When trigonal Y2Pt4InGa(10-10) surface [P-3m1, No. 164] (7.7 Å thick film) is calculated with DFT-LDA (remark: doubtful), the density of states N(E) averaged over approximately EF ± 0.2 eV is 0.469 states/eV per atom. We ran optPBE-vdW on tetragonal WMo8 [I4/mmm, No. 139] and found that its density of states N(E) averaged over approximately EF ± 0.2 eV is 0.630 states/eV per atom. When orthorhombic MgIn3Sn2 [Cmmm, No. 65] is calculated with r²SCAN, the density of states N(E) averaged over approximately EF ± 0.2 eV is 0.421 states/eV per atom. When the (100) surface of LaAg2Al2 [I4/mmm] (9.0 Å film) is calculated with WC, the density of states N(E) averaged over approximately EF ± 0.2 eV is 0.738 states/eV per atom.